DFT results

## hexagonal ZrMoP (space group #189)
r2SCAN results
bulk modulus B0: 206 GPa

## Gd2Pt17 (space group R-3m)
PBE results
bulk modulus B0: 198 GPa

## monoclinic KBSe3 (space group #9)
r2SCAN+rVV10 results
bulk modulus B0: 22 GPa

## tetragonal ScIr3 (space group #123)
r2SCAN results
bulk modulus B0: 264 GPa

## tetragonal WOsAl2Si2 (space group #123)
r2SCAN results
bulk modulus B0: 216 GPa

## monoclinic Bi3O4Cl (space group #15)
r2SCAN+rVV10 results
bulk modulus B0: 44 GPa

## trigonal KC5F3 (space group #147)
r2SCAN+rVV10 results
bulk modulus B0: 76 GPa

## monoclinic Sr2YTaO6 (space group #12), treated as non-magnetic
r2SCAN results
bulk modulus B0: 150 GPa

## orthorhombic SmMnCoSiC (space group #36)
r2SCAN results
bulk modulus B0: 128 GPa

## cubic Sc3Pb (space group #221)
r2SCAN results
bulk modulus B0: 66 GPa

## tetragonal Ti2Ta4Ni2Si (space group #140)
r2SCAN results
bulk modulus B0: 203 GPa

## LaYIr3Pt (space group R-3m)
r2SCAN results
bulk modulus B0: 191 GPa

## orthorhombic UBN (space group #63), treated as non-magnetic
r2SCAN results
bulk modulus B0: 244 GPa

## La3(CN2)4I (space group P21/m)
r2SCAN+rVV10 results
bulk modulus B0: 43 GPa

## hexagonal ScZrAl4 (space group #186)
r2SCAN results
bulk modulus B0: 108 GPa

## orthorhombic K2CuTaS4 (space group #70)
r2SCAN results
bulk modulus B0: 22 GPa